gaseous CoCp(vtms), name: (cyclopentadienyl)(vinyltrimethylsilane)cobalt / ωB97X-D3(BJ) / minimum center–ligand bond length r(Co–C): 1.996 Å / longest center-to-ligand Co–C distance: 2.316 Å / Cp-Co-vtms angle: 153 degrees